Computed values

According to GGA-PBEsol, Ni3P2 [P-4m2, tetragonal] (on the lattice of Rh3P2) has a density of states within about 0.2 eV of the Fermi level of 0.737 states/eV per atom.